Simulation summary

[RPBE//r²SCAN+rVV10] SiO2(101) (α-cristobalite, 4.9 single silanols/nm²), reaction O-AlMeCl* + N2O → O-AlCl(OMe)* + N2 (oxidant's insertion; following O-H* + AlMe2Cl → O-AlMeCl* + CH4; the grafted Al is bonded to one O and one OH of the surface), 1.63 nm² cell (remark: not checked against measurements): activation barrier (from the adsorbed state) = 1.90 eV, transition-state energy (relative to the separated reactants) = 1.95 eV, reverse barrier (from the adsorbed products) = 4.83 eV, overall barrier (largest rise from any state to a later one, desorption included) = 1.95 eV
[r²SCAN+rVV10] (0001) surface of β-Si3N4 covered with NH2 (6.0 nm⁻²) and NH (6.0 nm⁻²), reaction N-H* + ZrCp(NMe2)3 → N-Zr(NMe2)3* + CpH (first ligand exchange), 1.50 nm² cell (remark: this method missed its lab check on barriers; a higher saddle may lie on the way): activation barrier (from the adsorbed state) = 2.03 eV, transition-state energy (relative to the separated reactants) = 1.22 eV, reverse barrier (from the adsorbed products) = 0.89 eV, overall barrier (largest rise from any state to a later one, desorption included) = 2.03 eV
[HSE06-D3(BJ)//r²SCAN+rVV10 with a ωB97M-V cluster correction] Ge(110), with one H on each top Ge atom, etch step (*Ge)(*GeH)2Ge• + CH3Cl(g) → (*Ge)(*GeH)2GeCl + CH3(g) (the dangling bond taking Cl from CH3Cl), 1.36 nm² cell (remark: r2SCAN+rVV10 missed its lab check on barriers; semilocal DFT tends to lower or remove radicals' barriers): activation barrier (from the adsorbed state) = 0.76 eV, transition-state energy (relative to the separated reactants) = 0.53 eV, reverse barrier (from the adsorbed products) = 0.72 eV, overall barrier (largest rise from any state to a later one, desorption included) = 0.76 eV